First-principles data

1. Rb3SeS2 [Pbam]: r2SCAN+rVV10 net moment 0.00 μB/atom